Computed values

α-Al2O3 (space group R-3c), C on O's site next to Y on Al's site, charge +3, spin 1/2, about C1 symmetry, nucleus: O with 1 C at 1.40 Å and 3 Al at 1.94 to 2.11 Å, 1.4 Å from the atom with the most spin | HSE06 | oxygen-17 hyperfine interaction tensor eigenvalue closest to zero 3.81 MHz | ¹⁷O principal hyperfine coupling constant (middle by magnitude) 5.45 MHz | ¹⁷O HFC principal value A_ii (greatest in magnitude) -43.2 MHz | core correction A_1c to the ¹⁷O Fermi-contact hyperfine coupling 11.4 MHz
monoclinic zirconium dioxide, defect pair of a N-for-O substitution and a Ta-for-Zr substitution (N_O–Ta_Zr), charge -1, spin 1/2, on the O site with 4 Zr at a mean 2.21 Å, about C1 symmetry, nucleus: O with 3 Zr at 2.15 to 2.28 Å and 1 Ta at 2.26 Å, 2.26 Å from the atom with the most spin | HSE06 | oxygen-17 hyperfine interaction tensor eigenvalue closest to zero 2.86 MHz | ¹⁷O principal hyperfine coupling constant (middle by magnitude) 4.36 MHz | ¹⁷O HFC principal value A_ii (greatest in magnitude) -5.81 MHz | core correction A_1c to the ¹⁷O Fermi-contact hyperfine coupling 1.24 MHz
monoclinic hafnia, defect pair of an In-for-Hf substitution and interstitial Cu (In_Hf–Cu_i), charge +1, spin 1/2, about C1 symmetry, nucleus: O with 1 Cu at 1.90 Å, 2 Hf at 2.09 to 2.17 Å and 1 In at 2.25 Å, 1.9 Å from the atom with the most spin | HSE06 | oxygen-17 hyperfine interaction tensor eigenvalue closest to zero -17.6 MHz | ¹⁷O principal hyperfine coupling constant (middle by magnitude) -17.6 MHz | ¹⁷O HFC principal value A_ii (greatest in magnitude) -67.1 MHz | core correction A_1c to the ¹⁷O Fermi-contact hyperfine coupling 13.0 MHz
cubic yttria, defect pair of a Zr-for-Y substitution and interstitial H (Zr_Y–H_i), charge -1, spin 1/2, on the Y site with 6 O at a mean 2.28 Å, about C1 symmetry, nucleus: O with 4 Y at 2.24 to 2.31 Å, 4.08 Å from the atom with the most spin | HSE06 | oxygen-17 hyperfine interaction tensor eigenvalue closest to zero -7.16 MHz | ¹⁷O principal hyperfine coupling constant (middle by magnitude) -7.25 MHz | ¹⁷O HFC principal value A_ii (greatest in magnitude) -13.7 MHz | core correction A_1c to the ¹⁷O Fermi-contact hyperfine coupling 1.41 MHz
hafnon (hafnium silicate), defect pair of a P-for-Si substitution and an Y-for-Hf substitution (P_Si–Y_Hf), charge -1, spin 1/2, about C1 symmetry, nucleus: O with 1 P at 1.68 Å and 2 Hf at 2.11 to 2.18 Å, 1.68 Å from the atom with the most spin | HSE06 (remark: this charge is never the stable one) | oxygen-17 hyperfine interaction tensor eigenvalue closest to zero -111 MHz | ¹⁷O principal hyperfine coupling constant (middle by magnitude) -113 MHz | ¹⁷O HFC principal value A_ii (greatest in magnitude) -191 MHz | core correction A_1c to the ¹⁷O Fermi-contact hyperfine coupling 19.6 MHz
MgO (space group Fm-3m), Ag on Mg's site, charge 0, spin 1/2, about D4h symmetry, nucleus: O with 5 Mg at 1.99 to 2.12 Å and 1 Ag at 2.26 Å, 2.26 Å from the atom with the most spin, mean of 4 alike | HSE06 | oxygen-17 hyperfine interaction tensor eigenvalue closest to zero -4.75 MHz | ¹⁷O principal hyperfine coupling constant (middle by magnitude) -4.79 MHz | ¹⁷O HFC principal value A_ii (greatest in magnitude) -28.3 MHz | core correction A_1c to the ¹⁷O Fermi-contact hyperfine coupling 6.08 MHz
zircon (ZrSiO4), defect pair of a La-for-Zr substitution and a La-for-Zr substitution (La_Zr–La_Zr), charge -1, spin 1/2, about Cs symmetry, nucleus: O with 1 Si at 1.62 Å and 2 La at 2.39 to 2.41 Å, with the most spin | HSE06 | oxygen-17 hyperfine interaction tensor eigenvalue closest to zero 41.6 MHz | ¹⁷O principal hyperfine coupling constant (middle by magnitude) 43.1 MHz | ¹⁷O HFC principal value A_ii (greatest in magnitude) -166 MHz | core correction A_1c to the ¹⁷O Fermi-contact hyperfine coupling 58.8 MHz
cassiterite (tin dioxide), Mn-for-Sn substitution (Mn_Sn), charge -1, spin 2, about C2h symmetry, nucleus: O with 2 Sn at 2.00 to 2.01 Å and 1 Mn at 2.12 Å, 2.12 Å from the atom with the most spin, mean of 2 alike | HSE06 | oxygen-17 hyperfine interaction tensor eigenvalue closest to zero -10.7 MHz | ¹⁷O principal hyperfine coupling constant (middle by magnitude) -12.3 MHz | ¹⁷O HFC principal value A_ii (greatest in magnitude) -16.3 MHz | core correction A_1c to the ¹⁷O Fermi-contact hyperfine coupling 1.22 MHz